| crystal | space group | system | method | remark | result |
|---|---|---|---|---|---|
| GeSi3 | P-4m2 | Sr on Si's site, an ordered alloy, on the 2g site with 2 Si + 2 Ge neighbours at a mean 2.38 Å | G₀W₀@r²SCAN + r²SCAN relaxation energies | a charge may not be stable; not converged with the cell's size; not checked against measurements | transition level above valence band (0/-1) 0.77 eV; transition level above valence band (-1/-2) 1.01 eV |
| SiF3CH2CH3···Zn(C2H5)F product complex formed by gas-phase ligand exchange between SiF4 and Zn(C2H5)2 | - | singlet spin state | r²SCAN-D4//ωB97X-D3(BJ) | not checked against measurements | enthalpy at 298 K relative to the separated reactants -21.7 kJ/mol |